Q: What does time-dependent r2SCAN give for rhombohedral Ir2Mo2C (R-3m)?
A: The main peak of electron energy loss by TDDFT is 28.9 eV.

Q: What does GGA-PBEsol give for tetragonal RhMgGeH (P4/nmm)?
A: The density is 6.26 g/cm³ and the states at Fermi level is 0.24 per eV per atom.

Task: estimate the r2SCAN+rVV10 result for cubic SnPtScLi (F-43m).
Answer: hole mass in the heaviest direction 0.35 mₑ, holes' distance to the next band at their edge 0.94 eV, electrons' least distance to the next band, among the states near their edge 0.87 eV, holes' least distance to the next band, among the states near their edge 0.25 eV and complexity factor of the electrons 4.9

Q: What does r2SCAN, of the electrons alone, at long wavelengths give for monoclinic Au2NaK3P2 (P21/m)?
A: The birefringence is 0.944 and the refractive index is 2.652.

Q: What does the Bethe-Salpeter equation (on r2SCAN's bands) give for orthorhombic HgMgCl3 (Immm)?
A: The binding energy of the lowest singlet exciton by the Bethe-Salpeter equation is 0.444 eV, the height of the first bright exciton above the lowest singlet is 0.000 meV, the separation of the lowest singlet from the first that isn't dark is 0.000 meV, the total oscillator strength of the first bright exciton is 1.85 per nm³, the best-polarised oscillator strength of the first bright exciton is 5.5 per nm³ and the height of the lowest singlet exciton above the lowest triplet is 269.6 meV.

Q: What does r²SCAN give for orthorhombic Ti2HfN (Cmmm)?
A: The density is 8.07 g/cm³, the energy above competing phases is -24 meV/atom, the cohesive energy is 6.25 eV/atom and the states at Fermi level is 0.39 per eV per atom.

Task: estimate the a learned potential, quasi-harmonic to first order, on a structure that the potential relaxed and DFT didn't result for orthorhombic TcLaSi2 (Cmcm).
Answer: thermal expansion along c at 300 K by a learned potential 7.0 10⁻⁶/K

Q: What does r2SCAN+rVV10 give for tetragonal PbSr3 (I-42m)?
A: The density is 4.53 g/cm³ and the cohesive energy is 2.69 eV/atom.

Q: What does r2SCAN+rVV10 give for rhombohedral La(HCO2)3 (R3m)?
A: The density is 3.33 g/cm³, the energy above competing phases is 112 meV/atom and the cohesive energy is 5.55 eV/atom.

Q: What does r²SCAN give for hexagonal Tl2HgPd3 (P6/mmm)?
A: The spin polarisation of the current, negative for the minority spin is 0.0 %.

Q: What does r²SCAN give for Hf2V2AlC2N (P63/mmc)?
A: The root-mean-square Fermi velocity is 1.71 10⁵ m/s.

Task: estimate the r2SCAN+rVV10 result for ZnBr3Cl (C2/c) (remark: without LO-TO splitting).
Answer: highest zone-center phonon 298 cm⁻¹

Q: What does r2SCAN, of the electrons alone, at long wavelengths give for rhombohedral Sr2Tl2O3 (R-3m)?
A: The refractive index is 2.330 and the birefringence is 0.189.

Task: estimate the r²SCAN result for hexagonal Ti2AsN (P63/mmc).
Answer: energy above competing phases 68 meV/atom and states at Fermi level 0.31 per eV per atom

Q: What does r2SCAN+rVV10 give for K3BaSbTe (Pmma)?
A: The magnetic moment is 0.00 μB per atom.

Q: What does G0W0 with the Bethe-Salpeter equation (from r2SCAN) give for rhombohedral MoO3 (R3c) (remark: estimated for the indirect exciton, with the direct one at 3.49 eV)?
A: The calculated optical gap by G0W0 and the Bethe-Salpeter equation is 3.39 eV.
Experiment gives MoO3 (Pnma) a band gap of 2.9 eV (direct).

Task: estimate the isotropic Eliashberg theory in r2SCAN result for cubic AlGaCu (F-43m).
Answer: superconducting temperature by isotropic Eliashberg theory 0.0 K

Task: estimate the GGA-PBEsol result for Sr3Ir4Zn4 (I-43m).
Answer: formation energy -0.27 eV per atom

Task: estimate the r²SCAN result for monoclinic Ti2BaO5 (C2).
Answer: largest longitudinal piezoelectric stress coefficient 1.65 C/m², largest longitudinal piezoelectric strain coefficient 9.9 pC/N, largest longitudinal piezoelectric voltage coefficient 37.7 mV m/N, largest piezoelectric shear coefficient 10.4 pC/N, hydrostatic piezoelectric coefficient 3.9 pC/N and largest coupling of a longitudinal thickness vibration 4.6 %

Task: estimate the r²SCAN result for ReSi (P213).
Answer: density 13.13 g/cm³, cohesive energy 6.40 eV/atom and states at Fermi level 0.62 per eV per atom
In the lab, it shows a density of 13.077 g/cm³ (X-ray).

Q: What does HSE give for orthorhombic InCl (Cmcm)?
A: The calculated band gap is 1.61 eV.

Q: What does r2SCAN+rVV10 give for trigonal Mg3Tl2Cl6 (P-3m1)?
A: The least plasma energy over polarisations is 0.00 eV, the share of sunlight that a flat surface absorbs is 53 %, the plasmonic quality −ε1/ε2 at 633 nm is 0.00, the reflectance at 633 nm is 50 % and the contrast of the reflectance between polarisations at 633 nm is 47 points.

Q: What does r2SCAN+rVV10 give for Cs3Pt2AuGe2 (Cmcm)?
A: The formation energy is -0.36 eV per atom.

Q: What does r2SCAN+rVV10 with independent particles and HSE06's gap, at long wavelengths give for monoclinic Al3AsSe3 (Cm)?
A: The long-wave birefringence by independent particles is 0.037 and the long-wave refractive index by independent particles is 2.48.

Q: What does r²SCAN give for anti-Ruddlesden-Popper Sr4P2O?
A: The electronic permittivity is 6.33.

Q: What does HSE give for monoclinic WHgO4 (C2/c)?
A: The calculated band gap is 3.74 eV.

Task: estimate the r2SCAN+rVV10 result for orthorhombic AsCl3 (P212121).
Answer: field gradient Vzz at As -18.37 10²¹ V/m², asymmetry η of the gradient at As 0.04, quadrupole resonance frequency of ⁷⁵As 69.1 MHz and quadrupole coupling of ⁷⁵As 138.1 MHz

Task: estimate the r²SCAN result for tetragonal RhTi2H2 (I4/mmm).
Answer: formation energy -0.62 eV per atom

Task: estimate the r2SCAN+rVV10 result for tetragonal CuKI2 (I4/mcm).
Answer: formation energy -0.89 eV per atom

Q: What does r2SCAN+rVV10 give for cubic PtZr3 (Pm-3n)?
A: The formation energy is -0.59 eV per atom.

Q: What does r²SCAN give for monoclinic NbO5P (P21/c) (remark: without LO-TO splitting)?
A: The highest zone-center phonon is 1232 cm⁻¹.

Task: estimate the r²SCAN result for BaSb2O6 (P-31m).
Answer: electron effective mass 0.45 electron masses